Computed values

HLE17 gives YSc2In3Te4S2 [C2] (remark: doubtful) an electron band mass of 1.39 m_0. r2SCAN+D3(BJ) predicts that ordered ZrS0.5Te1.25Se0.25 [P1] has an E_f of -1.32 eV atom⁻¹. MS-PBEl predicts that Y2CoPtB [P4/mmm] (+3% biaxial strain in the (110) plane) has a calculated energy band gap of 0.00 eV. HSE12 gives CdV2Te4 [C2/m] a magnetization M of 0.58 Bohr magnetons per atom. DFT-HSE06 predicts that Au2Ge2BiSb [Pm] has a mean atomic volume of 22.7 Å³ per atom. PET-OMat-S+D3(BJ) (machine-learned potential) gives LuScIn2N4 [R-3m] an E_f of -0.99 eV atom⁻¹. DFT (LDA) gives Ca2AgSi [Fm-3m] a lowest optical phonon frequency at Γ (imaginary shown as negative) of 82.54 cm-1. DFT-PBEsol predicts that AlN (aluminum nitride) [F-43m] (ε_biax = -1.5% in the (001) plane) has a strain energy Es of 4.280 meV per atom and an average of the two in-plane principal stresses (tension taken as positive) of -4.375 GPa. HSE03 gives Nb3MoAl2C2 [P3m1] a density of electronic states g(E) within roughly 0.2 eV on either side of the Fermi level of 0.331 states/eV per atom. Experiment gives LiNbO3 (R3c) an electronic permittivity of 4.5 (single crystal, at 1060 nm, square of refractive index at 1.06 um), a refractive index of 2.286 (trigonal, at 633 nm) and a size of the birefringence of 0.086 (single crystal, at 633 nm). DFT-PBEsol predicts that ferroelectric lithium niobate has a lowest optical phonon frequency at Γ (imaginary shown as negative) of 147.8 cm-1, an average ε∞ of 5.446, an orientationally averaged refractive index in the long-wavelength limit of 2.334 and a birefringence n∥ − n⊥ relative to the optic axis of -0.040. WC gives MgLaCu2Ge2 [P-3m1] a density of electronic states g(E) within roughly 0.2 eV on either side of the Fermi level of 0.389 states/eV per atom. PBEsol+SOC gives Hf2AlC [R-3m] (at the lattice parameters of Hf2GaC) a density of electronic states g(E) within roughly 0.2 eV on either side of the Fermi level of 0.298 states/eV per atom and a ⟨vF⟩ of 5.583 10⁵ m/s. PBEsol+U+SOC gives EuPdGe3 [I4mm] a magnetization M of 1.38 Bohr magnetons per atom. r2SCAN+D3(BJ)+SOC gives K2Li2TiS4 [C222] a mean atomic volume of 23.3 Å³ per atom. DFT-PBEsol gives NbWSiC3 [P3m1] (ε_biax = -1.6% in the (10-10) plane) a density of electronic states g(E) within roughly 0.2 eV on either side of the Fermi level of 0.420 states/eV per atom, a strain energy Es of 8.785 meV per atom and an average of the two in-plane principal stresses (tension taken as positive) of -7.266 GPa. rev-vdW-DF2 gives Sc6BiSbPS3 [C2] a density of electronic states g(E) within roughly 0.4 eV on either side of the Fermi level of 0.450 states/eV per atom. DFT-HSE06 gives ordered PbCdS1.5Se0.5 [R-3m] a calculated energy band gap of 1.23 eV. r2SCAN+D3(BJ) gives NbMo3S4Se2Te2 [P3m1] an E_f of -0.82 eV atom⁻¹. PET-OMat-S (machine-learned potential) gives Cu2CrScO4 [C2/m] a Hill-averaged shear modulus GH of 41.46 GPa, a modulus of elasticity (Hill average) of 113.5 GPa, a highest Γ-point phonon frequency of the simulation cell of 720.1 cm-1, a Poisson's ratio from the Hill-averaged bulk and shear moduli of 0.368, a longitudinal wave velocity of the polycrystalline aggregate of 6.395 km s⁻¹ and a transverse wave speed cT in a polycrystalline solid of 2.919 km s⁻¹. DFT-PBEsol gives TiMoCo6 [P4/mmm] a bulk modulus K of 266 GPa. PET-MAD-S 1.6 (machine-learned potential) predicts that ordered Ge0.5Si2.5C [R3m] has a mean atomic volume of 15.0 Å³ per atom. MS0 predicts that ScAgTe2 [P-42_1m] has a mean atomic volume of 26.6 Å³ per atom. DFT-HSE06 gives ZnGePAs [I212121] (remark: doubtful: it includes the strain energy of another functional's geometry) an E_f of -0.25 eV atom⁻¹. DD-RSH-CAM gives K2AuAgS2 [C2/m] a calculated minimum direct band gap of 3.561 eV.